formula & case & method & remark & distance between Ir and its nearest neighbor S in the +1 charge state [Å] & magnitude of the Ir displacement from its lattice site for defect charge +1 [Å] & distance between Ir and its nearest neighbor S in the 0 charge state [Å] & magnitude of the Ir displacement from its lattice site for defect charge 0 [Å] & distance between Ir and its nearest neighbor S in the -2 charge state [Å] & magnitude of the Ir displacement from its lattice site for defect charge -2 [Å] \\
\hline
stibnite antimony trisulfide & substitutional Ir impurity at the Sb site, Wyckoff position 4c, coordinated by 5 S at an average distance of 2.70 Å & r2SCAN+rVV10 & this charge state isn't settled & 2.34 & 0.41 & 2.33 & 0.35 & 2.34 & 0.37 \\